Computed values

- Cu1 O5 Se1 Th2 Y1 (P4/nmm): r²SCAN net magnetization 0.0 Bohr magnetons per atom
- Co3 Ir1 (P2$_{1}$/m): r²SCAN net magnetization 1.5 Bohr magnetons per atom
- NaBiSe2 (C2/c): r²SCAN+rVV10 net magnetization 0.0 Bohr magnetons per atom
- Al44 Mg1 Nd1 Si14 (P4/m): r²SCAN (remark: 4f moments left out) net magnetization 0.0 Bohr magnetons per atom
- ScHf4Ti2N8 (C2/m): r²SCAN net magnetization 0.0 Bohr magnetons per atom
- Ag1 F4 Y1 (P3): r²SCAN net magnetization 0.0 Bohr magnetons per atom
- K40Cu7PO16Se8 (Fmm2): r²SCAN net magnetization 0.0 Bohr magnetons per atom
- Ag2 Be1 Hf1 Te4 (P-42m): HSE net magnetization 0.0 Bohr magnetons per atom
- cesium monoxide (Pnma): r²SCAN+rVV10 net magnetization 0.0 Bohr magnetons per atom
- tetragonal barium tungstate: r²SCAN+rVV10 net magnetization 0.0 Bohr magnetons per atom
- K2 Se2 Ta1 (P6$_{3}$/mmc): r²SCAN+rVV10 net magnetization 0.0 Bohr magnetons per atom
- Ba7LaTa15TcO48 (P3): PBE0 (remark: the magnetic order is undecided) net magnetization 0.0 Bohr magnetons per atom
- Ba1 Co2 F12 Fe2 Pb1 (Cc): HSE net magnetization 0.1 Bohr magnetons per atom
- Ag2 Bi1 O4 (P4$_{3}$): r²SCAN net magnetization 0.0 Bohr magnetons per atom
- ordered Mg$_{0.5}$Zn$_{0.5}$Te (P-4m2): HSEsol net magnetization 0.0 Bohr magnetons per atom
- Ca1 Mg4 Te5 (R-3m): r²SCAN+rVV10 net magnetization 0.0 Bohr magnetons per atom
- TiMnFeCo (F-43m): r²SCAN net magnetization 1.3 Bohr magnetons per atom
- P2 Se2 Zn5 (P-4m2): r²SCAN+rVV10 net magnetization 0.0 Bohr magnetons per atom
- Ba4 O12 Sc1 Ta1 Zr2 (I4/mmm): r²SCAN net magnetization 0.0 Bohr magnetons per atom
- Hf24 O64 Po1 Si7 (P-42m): r²SCAN net magnetization 0.0 Bohr magnetons per atom
- Ge8 Li1 N10 Te4 Zr30 (P2/m): r²SCAN net magnetization 0.0 Bohr magnetons per atom
- As2 Cs1 Ir4 Re1 Sc1 (P4/mmm): r²SCAN net magnetization 0.0 Bohr magnetons per atom
- Na1 O1 Rb1 (R-3m): r²SCAN+rVV10 net magnetization 0.0 Bohr magnetons per atom
- Na1 Sb1 Sr2 Te1 (P4/nmm): r²SCAN+rVV10 net magnetization 0.0 Bohr magnetons per atom
- Ag1 Ba1 O4 P1 (Pnma): r²SCAN net magnetization 0.0 Bohr magnetons per atom
- LaAu2HgCd8 (I41/amd): r²SCAN net magnetization 0.0 Bohr magnetons per atom
- Hf2 N2 O1 (Pnma): r²SCAN net magnetization 0.0 Bohr magnetons per atom
- Co1 Mn8 Pt7 (I4/mmm): r²SCAN net magnetization 0.0 Bohr magnetons per atom
- ZnGaZrN3 (P63mc): HSE net magnetization 0.0 Bohr magnetons per atom
- Ag3 F8 Ta1 (I422): r²SCAN net magnetization 0.0 Bohr magnetons per atom
- cadmium(II) iodide (P4$_{2}$/nmc): r²SCAN+D4 net magnetization 0.0 Bohr magnetons per atom
- Ba2 Ca2 Cu2 Ga2 O6 S1 Se1 (P2$_{1}$/m): HSE06+D3 net magnetization 0.0 Bohr magnetons per atom